DFT results

Pb2Sn2I7Br, sheet by PBEsol (remark: doubtful) => ionization energy 5.99 eV
orthorhombic LiInSe$_{2}$, (010)-oriented surface, 12.8 Å film by PBE0@PBE => ionization energy 7.07 eV
HfO$_{2}$, thin (100)-oriented layer, about 8 Å thick, with S for the outermost O by HSE06@PBE => ionization energy 7.22 eV
Bi$_{2}$SSe$_{2}$ in No. 166, 2D slab, 2 layers by PBE+D3 => ionization energy 5.86 eV
ordered ZnS$_{0.5}$Se$_{0.5}$ in No. 156, (11-20)-oriented surface, 7.9 Å film by PBE+D3(BJ) => ionization energy 6.03 eV
GaAl$_{2}$PAs$_{2}$ in No. 156, (11-20)-oriented surface, 7.9 Å film by PBE+D3(BJ) => ionization energy 5.34 eV
BiIr₂NbS₈, two-dimensional structure by r2SCAN (remark: doubtful) => ionization energy 6.07 eV
VGaC₂ in P6₃mc, (112̄0) face, 6.6 Å film by LDA => ionization energy 4.83 eV